{"compound": "NiZrSnS₃", "space_group": "Cmcm", "method": "r2SCAN+rVV10", "states at the Fermi level per eV per atom of its element (Ni 3d)": 0.084, "states at the Fermi level per eV per atom of its element (Zr 4d)": 0.16, "states at the Fermi level per eV per atom of its element (Sn 5s)": 0.004, "states at the Fermi level per eV per atom of its element (Sn 5p)": 0.007, "states at the Fermi level per eV per atom of its element (S 3p)": 0.035}
{"compound": "TlBa4Bi3O12", "space_group": "C2/m", "method": "r2SCAN", "energy of formation [eV per atom]": -1.94}
{"compound": "Ra₂AmF₈", "space_group": "C2/m", "method": "r2SCAN", "calculated least direct gap [eV]": 1.31, "calculated band gap with spin-orbit coupling [eV]": 1.09}
{"compound": "Cu₂Si", "space_group": "C2/c", "method": "r2SCAN", "energy of formation [eV per atom]": 0.04}
{"compound": "C24H20FeN10O2", "space_group": "P-1", "method": "r2SCAN+rVV10", "energy of formation [eV per atom]": -0.04}
{"compound": "Ca₄Hf₄O₁₁", "space_group": "Pm", "method": "r2SCAN", "electrons per atom (filled shells, Hf 5d)": 1.8, "band centre from the valence band top (filled shells, Hf 5d) [eV]": -6.32, "electrons per atom (filled shells, O 2p)": 5.1, "band centre from the valence band top (filled shells, O 2p) [eV]": -5.55}
{"compound": "Cs₃HoNb₂O₈", "space_group": "P-3m1", "method": "r2SCAN", "nearest neighbours (Nb–O) [Å]": 1.79, "nearest neighbours (Ho–O) [Å]": 2.26, "nearest neighbours (Cs–O) [Å]": 2.85}
{"compound": "SrRh₂B₂N", "space_group": "I4/mmm", "method": "r2SCAN", "remark": "metallic, and in good metals electrons carry most of the heat", "electronic thermal conductivity by Wiedemann Franz at 300 K [W/(m K)]": 51, "bulk over shear modulus": 2.52, "longitudinal sound speed [km/s]": 6.26, "transverse sound speed [km/s]": 3.19, "mean sound speed [km/s]": 3.57, "Debye temperature [K]": 458, "minimum lattice thermal conductivity [W/(m K)]": 1.3}
{"compound": "C₉H₇AgBF₄N₇", "space_group": "P2₁/m", "method": "r2SCAN+rVV10", "elastic constant (C11) [GPa]": 30.3, "elastic constant (C12) [GPa]": 24.1, "elastic constant (C13) [GPa]": 16.6, "elastic constant (C22) [GPa]": 56.7, "elastic constant (C23) [GPa]": 11.3, "elastic constant (C33) [GPa]": 26.3}
{"compound": "CsBeBr₃", "space_group": "C2/m", "method": "r2SCAN", "r2SCAN gap without the coupling [eV]": 5.68}
{"compound": "HfNbCr₄", "space_group": "F-43m", "method": "r2SCAN", "shear modulus [GPa]": 80.8, "Young's modulus [GPa]": 216, "Poisson ratio": 0.34, "density [g/cm³]": 9.36, "hydrostatic bulk modulus [GPa]": 223, "universal anisotropy index": 0.06}
{"compound": "V₂W₃Mo₂", "space_group": "C2/m", "method": "r2SCAN", "unscreened plasma energy of free electrons [eV]": 6.46, "least unscreened plasma energy over polarisations [eV]": 5.98, "lowest plasmon [eV]": 10.89, "plasmonic quality −ε1/ε2 at 633 nm": 0.03, "sunlight absorbed by an opaque piece [%]": 36, "daylight through a 10 nm film [%]": 17}
{"compound": "Ta₂Ir₂InSb", "space_group": "I-42d", "method": "r2SCAN shifted to the HSE06 gap", "refractive index at long wavelengths": 3.97, "electronic permittivity": 15.8, "refractive index at 589 nm": 4.95, "birefringence at long wavelengths": 0.007, "birefringence at 589 nm": 0.009, "onset of direct absorption at 1 per μm [eV]": 1.81}
{"compound": "K₂IrTe₃O₁₂", "space_group": "C2/m", "method": "r2SCAN", "mean electron mass [electron masses]": 23.00}
{"compound": "C₂H₁₂Cl₄N₆Zn", "space_group": "P-1", "method": "r2SCAN+rVV10", "hole mass (along b) [m_e]": 0.95}
{"compound": "Nb₆RuAl", "space_group": "Pm-3", "method": "r2SCAN", "states at the Fermi level [per eV per atom]": 0.71}